Computed values

Within HSE06, MgGa$_2$SiN$_4$ (I$\bar{4}$2m, tetragonal) is found to have an enthalpy of formation of -0.9 eV/atom.

Cs2KInCl6 (C2/m) was studied in r²SCAN, where its volume equals 33 Å³ per atom.

GaSbO$_4$ (Cmmm, orthorhombic) was studied in r²SCAN, where its electron density-of-states effective mass equals 0.25 m0, its lightest principal electron mass equals 0.22 m0, its maximum directional electron effective mass equals 0.30 m0, its vertical energy gap from the conduction band edge to the next band up equals 4.24 eV, its hole density-of-states effective mass equals 1.45 m0 and its m$_h$* along the lightest direction equals 1.09 m0.

Within r²SCAN, ScAl3N4 (Pmn21) is found to have a magnetic moment of 0.0 Bohr magnetons per atom.

LiTlC4O4 (I-4) was studied in r²SCAN, where its D$_{calc}$ equals 3.77 g/cc, its energy relative to the most stable decomposition products equals 333 meV per atom and its cohesive energy (E$_{coh}$) equals 5.39 eV/atom.

Within r²SCAN, brannerite-type CdV$_2$O$_6$ (C2/m, monoclinic) is found to have a r2SCAN-calculated ε$_{inf}$ of 5.52.

Ti$_6$PbSb (Pm$\bar{3}$, cubic) was studied in r²SCAN, where its enthalpy of formation equals -0.3 eV/atom.

Within r²SCAN+rVV10, CaCo$_2$Si$_2$ (I4/mmm, tetragonal) is found to have a magnetic moment of 0.0 Bohr magnetons per atom.

Within r²SCAN, CsNbB$_2$O$_6$ (Pmn2$_1$, orthorhombic) is found to have a largest principal effective mass of holes of 3.10 m0, a vertical energy spacing from the valence band edge to the next band below of 0.05 eV, a minimum energy separation to the next conduction band for states near the CBM of 0.22 eV, a minimum splitting between the top two valence bands near the VBM of 0.00 eV, an absolute CBM offset between spin channels of 0.00 eV and an abs(E$_v$↑ − E$_v$↓) of 0.00 eV.

Li$_2$CaAs$_2$ (I4/mmm, tetragonal) was studied in r²SCAN, where its D$_{calc}$ equals 3.54 g/cc, its energy relative to the most stable decomposition products equals 25 meV per atom, its cohesive energy (E$_{coh}$) equals 3.14 eV/atom and its DOS(E$_F$) equals 0.09 per eV per atom.

Within r²SCAN+rVV10, K2AgAuTe2 (P2/m) is found to have a static ε$_r$ of 9.

Within PBEsol, LaRhGa3 (Cmcm) is found to have a 300 K nanowire resistivity for a square cross section 8 nm on a side of 50.9 μΩ·cm.